DFT results

We ran DFT (PBEsol) on an adsorbed Nb monomer at a type-B step (triangular microfacet) on Rh(111) (remark: the same calculation in r2SCAN+rVV10 missed its lab check on metal adatoms; the adatom is metastable, as it's lower once it enters or rearranges the surface) and found that its adsorption energy at the step's foot, from the free atom (negative if bound) is -8.537 eV.